Calculated properties

Si-Si bond scission by HF(aq) in SiF3-Si(SiH3)(GeH3)2 (a molecular model of SiGe), 3 additional explicit H₂O, etchant at 1 mol L⁻¹, associative reaction path by LC-ωPBE-D3(BJ)/SMD//B3LYP-D4 (remark: this method missed its lab check; in ωB97M-V/SMD it lies below a neighboring minimum, so is no barrier from that side) => relative Gibbs energy of TS1 (Si-F bond forming and H transfer, 25 °C, separated reactants taken as zero) 29.4 kJ mol⁻¹
oxidation of the In–P bond in the InP cluster model In(OH)2(H2O)-PH2 by Cl2 in aqueous solution, reactants plus 3 explicit H2O, etchant conc. 1 M, multistep oxidative route by PBE0-D3(BJ)/SMD//B3LYP-D4 (remark: this method missed its lab check; no saddle was found, so a constrained structure stands in for it; includes the metal's uptake of water; the metal may hold too few waters) => free energy of TS1 with respect to the isolated reactants, P-Cl bond formation plus Cl-Cl rupture, 25 °C -0.2 kJ mol⁻¹
reaction of the MoO3 model cluster MoO2(OH)-OMoO2OH with two molecules of HF in water that breaks the Mo–O bond, microsolvated by 3 additional H2O, c(preassociated etchant) = 1 mol/L, entering ligand first adds to the metal center by r2SCAN-D4/SMD//B3LYP-D4 (remark: this method missed its lab check; includes the metal's uptake of water; the metal may hold too few waters; forms with a further bridge, which can be much lower, were left out) => free energy of the Mo–F bond-forming transition state TS1 relative to the isolated reactants at 25 °C 17.5 kJ mol⁻¹, Gibbs free energy of the first intermediate (bond intact, new non-water ligand on the metal) relative to the separated reactants at 25 °C -16.0 kJ mol⁻¹, free energy at 25 °C of the third activated complex (cleavage of the Mo-O bond) with the separated reactants taken as zero 0.8 kJ mol⁻¹
oxidation of the Si–H bond in the silicon cluster model Si(SiH3)3–H by HO2⁻ in aqueous solution, multistep oxidation pathway, [etchant] = 1 M, without additional explicit water by LC-ωPBE-D3(BJ)/SMD//B3LYP-D4 (remark: this method missed its lab check; no saddle was found, so a constrained structure stands in for it; in ωB97M-V/SMD it lies below a neighboring minimum, so is no barrier from that side; with so few waters the separated reactants lie too high, so the etchant seems too reactive) => free energy of the Si–O bond-forming transition state TS1 relative to the isolated reactants at 25 °C 30.8 kJ mol⁻¹
Ta-N bond-breaking reaction in wet etching of an oxidized tantalum nitride surface (modeled as the cluster TaO(OH)2-NHTaO(OH)2) by aqueous HF2⁻, pathway with the entering group first bound to the metal, at 1 M etchant with 3 more explicit waters by PBE0-D3(BJ)/SMD//B3LYP-D4 (remark: this method missed its lab check; includes the metal's uptake of water; the metal may hold too few waters; forms with a further bridge, which can be much lower, were left out) => free energy of the Ta–F bond-forming transition state TS1 relative to the isolated reactants at 25 °C -75.6 kJ mol⁻¹, Gibbs free energy of the first intermediate (bond intact, new non-water ligand on the metal) relative to the separated reactants at 25 °C -126.2 kJ mol⁻¹, ΔG‡ of TS2 (Ta–F bond making with H transfer, 25 °C) measured from the separated reactants -97.8 kJ mol⁻¹, relative Gibbs energy ΔG of INT2 (bond uncleaved, incoming non-water group bound to the metal, 25 °C, separated reactants as zero) -151.2 kJ mol⁻¹, free energy at 25 °C of the third activated complex (cleavage of the Ta-N bond) with the separated reactants taken as zero -108.1 kJ mol⁻¹
the aqueous cleavage of the Ge-Si bond of Ge(SiH3)(OH)F-SiH3 (a cluster model of SiGe) by F⁻, 3 further explicit waters, etchant at 1 mol/L, associative path by ωB97M-V/C-PCM//B3LYP-D4 (remark: this method missed its lab check; no saddle was found, so a constrained structure stands in for it) => free energy of the Ge–F bond-forming transition state TS1 relative to the isolated reactants at 25 °C 33.0 kJ mol⁻¹
the aqueous cleavage of the Si-N bond of SiF3-NHSi(OH)3 (a cluster model of silicon nitride) by H3PO4, 3 further explicit waters, etchant at 1 mol/L, associative path by LC-ωPBE-D3(BJ)/SMD//B3LYP-D4 (remark: this method missed its lab check; the vibrations don't confirm a saddle) => free energy of the Si–O bond-forming transition state TS1 relative to the isolated reactants at 25 °C 25.5 kJ mol⁻¹
oxidation of the In–P bond in the InP cluster model InCl2(H2O)-PH2 by Br2 in aqueous solution, reactants plus 3 explicit H2O, etchant conc. 1 M, multistep oxidative route by ωB97M-V/SMD//B3LYP-D4 (remark: this method missed its lab check; no saddle was found, so a constrained structure stands in for it; includes the metal's uptake of water; the metal may hold too few waters) => free energy of TS1 with respect to the isolated reactants, P-Br bond formation plus Br-Br rupture, 25 °C 17.8 kJ mol⁻¹